DFT results

Calculations on monoclinic Co5Fe2 intermetallic (No. 12) with N12 yield a net spin moment of 1.80 Bohr magnetons per atom.

Calculations on a two-dimensional structure of americium oxybromide (isotropic in-plane strain of +0.75%) with HSE06 (remark: doubtful) yield a calculated energy gap of 2.22 eV.

With HSE06, we obtain for hexagonal ScGa3C3 (scandium gallium carbide) (No. 194) a formation energy from the elements of 0.00 eV per atom.

With PBEsol, we obtain for orthorhombic Hf3Zr2In3 intermetallic (No. 71) an elastic Debye temperature θ_D of 256.2 K.

Calculations on tetragonal SrFeAlSe4 (strontium iron aluminum selenide) (No. 125) (at 2 gigapascals) with PBEsol+DMFT yield a largest paramagnetic-state d-shell local moment at long times of 3.207 μB and a largest instantaneous d-shell magnetic moment of 3.317 μB.

With PBEsol, we obtain for orthorhombic LaCdSrBaTe4 (No. 74) (Imma-type order, 100% pairs of dissimilar atoms) a formation energy from the elements of -1.27 eV per atom.

With r2SCAN, we obtain for tetragonal MgCuZn2O4 (magnesium copper zinc oxide) (No. 121) (at 2 gigapascals) a cell length a of 4.460 Å, a lattice parameter c of 9.340 Å, a calculated density of 5.053 g/cc, an average nearest-neighbor distance of 1.959 Å, a shortest Cu nearest-neighbour distance of 1.971 Å and a longest Cu–neighbour distance in the first coordination sphere of 1.971 Å.

Calculations on Mo2VReTe8 (Imm2) with rev-vdW-DF2 yield a formation energy from the elements of -0.21 eV per atom.

Calculations on orthorhombic Hf3Fe intermetallic (No. 62) with MS0 yield a formation energy from the elements of -0.08 eV per atom.

Calculations on CaSnO3 (R-3) (+2.25% shear strain between [0001] and [1-100]) with PET-OMat-S (machine-learned potential) yield an E_strain of 1.088 meV atom⁻¹ and a σ_shear of 1.123 GPa.

With r2SCAN+D3(BJ), we obtain for triclinic ordered AlSBr0.25Cl0.25I0.5 (No. 1) a formation energy from the elements of -1.29 eV per atom.

With HSE06+D3(BJ), we obtain for C7H12Cl6N6O6 (C2) (at 1 GPa) a lowest zone-center optical phonon frequency (negative if imaginary) of 47.56 1/cm.

With PET-OMAD-S (machine-learned potential), we obtain for Sc4Ir2Tl (R-3m) a formation energy from the elements of -0.66 eV per atom.

Calculations on trigonal Co6PtGe4 (cobalt platinum germanide) (No. 156) (ε_biax = -3% in the (0001) plane) with PBEsol yield an atomic volume of 12.5 Å^3/atom.

Calculations on Ba3MgTa2O9 (P-3m1) (at 6 GPa) with HSE06 yield a calculated energy gap of 4.96 eV.

Calculations on orthorhombic La2YMn4Sn4 intermetallic (No. 71) with HSE06 (remark: not the ground state) yield a calculated energy gap of 0.00 eV.

With DD-PBE0, we obtain for monoclinic C5FeO5 (No. 15) (at 1.5 gigapascals) a calculated energy gap of 6.50 eV.

With B1WC, we obtain for cubic tin disulfide (No. 227) (at 1 gigapascals) a calculated direct gap E_g,dir of 2.280 eV. Experimentally, SnS2 (CdI2 type (C6), P-3m1) at ambient pressure has a smallest direct gap of 2.88 eV (direct transition, optical absorption).

With SOGGA, we obtain for monoclinic Co2NiCu intermetallic (No. 11) (remark: doubtful: it includes the strain energy of another functional's geometry) a formation energy from the elements of 0.08 eV per atom.

Calculations on tetragonal CoTi3Cu4 intermetallic (No. 99) (constrained to the CoNi3Cu4 lattice) with PBEsol (remark: doubtful: two programs disagree under PBEsol) yield a k at 589 nm of 4.123 and a k at 193 nm of 2.357.

With r2SCAN, we obtain for rhombohedral In7P2As3Sb2 (No. 160) (uniaxial [0001] strain of +1%) an E_strain of 0.839 meV atom⁻¹ and a uniaxial stress (tension positive) of 0.923 GPa.

With MACE-MPA-0 (machine-learned potential), we obtain for orthorhombic Ta3Nb2Ni intermetallic (No. 65) a lowest zone-center optical phonon frequency (negative if imaginary) of 60.64 1/cm.

Calculations on gray arsenic (No. 166) (uniaxial [11-20] strain of +1.5%) with r2SCAN+D3(BJ) yield a cell length a of 3.755 Å, a calculated density of 5.740 g/cc, an average nearest-neighbor distance of 2.506 Å, a shortest As nearest-neighbour distance of 2.506 Å, a longest As–neighbour distance in the first coordination sphere of 2.526 Å and a mean lateral strain ε_lat of -0.714 %. Experimentally, unstrained As (A7, R-3m) has a = 3.77, c = 10.57 Å (298 K). Experimentally, unstrained As (R-3m) has a density of 5.776 g/cm³ (298 K, X-ray).

Calculations on orthorhombic Ge2Si2C (No. 44) (ε_biax = -1.2% in the (100) plane) with GFN1-xTB (tight binding) yield a calculated energy gap of 0.00 eV.

With PBEsol, we obtain for orthorhombic CoAu2GeS4 (No. 31) (magnetic ordering: ferromagnetic) a formation energy from the elements of -0.11 eV per atom.

With r2SCAN, we obtain for trigonal BaIrRhO6 (barium iridium rhodium oxide) (No. 163) a density of states N(E) averaged over approximately E_F ± 0.4 eV of 0.553 states/eV per atom and an energy relative to the P312 ordering of -0.279 meV atom⁻¹.

With PBEsol, we obtain for RbAlP (C2/m) (remark: doubtful) a static dielectric constant ε_0 of 12.4.

With r2SCAN, we obtain for rhombohedral ordered SnS0.4Se0.4Te0.2 (No. 160) (at 2 gigapascals) a calculated energy gap of 0.00 eV.

Calculations on tetragonal CuV4AlTe8 (copper vanadium aluminum telluride) (No. 111) with PET-OMat-S (machine-learned potential) yield a bulk modulus of 22 GPa.

Calculations on orthorhombic Zr2TiBi intermetallic (No. 63) (uniaxial [001] strain of -2.25%) with PBEsol yield a calculated energy gap of 0.00 eV.

Calculations on MgPd2Ag (Fm-3m) with HSE06 (remark: doubtful) yield an average band velocity magnitude at E_F of 11.17 10⁵ m/s.

With MACE-MPA-0 (machine-learned potential), we obtain for trigonal ordered Cd0.5Mg0.5Se0.25Te0.75 (No. 156) (remark: without LO-TO splitting) an ω_max(Γ) of 248 1/cm.